Computed values

## S substituting for Si at the coincidence interface of B20 CoSi(001) with Ta-terminated WC-type TaN(0001), area per solute 1.54 nm², supercell with 8:21 surface cells, rotation angle 0°, in-plane strains in TaN of -0.5% and -1.5%
RPBE results
remark: not checked against measurements; an idealized interface, with no sites tried inside the TaN; the interface was relaxed in a higher electronic state
segregation energy from a substitutional site in bulk CoSi (negative if bound) (most stable site): -1.68 eV

## C substituting for Si at the B20 CoSi(001)/O-terminated α-quartz SiO2(0001) coincidence interface, solute on the most open Si site, one per 1.54 nm², 8:7 cell match, 0° rotation, SiO2 strain 2.9% and 1.8%
r2SCAN meta-GGA results
remark: not checked against measurements; an idealized interface, with no sites tried inside the SiO2; the partner has distorted; the host has moments that may be an artifact; the interface was relaxed in a higher electronic state; the solute relaxes over 1 Å off that site
segregation energy from a substitutional site in bulk CoSi (negative if bound): -2.04 eV

## Si substituting for Co at the B20 CoSi(001)/Ti-terminated TiN(111) coincidence interface, 1 antisite/1.15 nm², 6:15 surface-cell match, twist angle 0°, strain in TiN of 1.5% and -2.4%
r2SCAN meta-GGA results
remark: not checked against measurements; an idealized interface, with no sites tried inside the TiN; the host has moments that may be an artifact; the interface was relaxed in a higher electronic state
segregation energy from a substitutional site in bulk CoSi (negative if bound) (most stable site): -2.04 eV

## S substituting for Co at the coincidence interface of B20 CoSi(001) with two sheets of graphene, 1 solute per 0.77 nm², 4:15 surface-cell coincidence, twist 15°, graphene strain 0.8% and -3%
RPBE+D4 results
remark: not checked against measurements; an idealized interface, with no sites tried inside the graphene; the interface was relaxed in a higher electronic state; the solute relaxes over 1 Å off that site
segregation energy from a substitutional site in bulk CoSi (negative if bound) (most stable site): -4.29 eV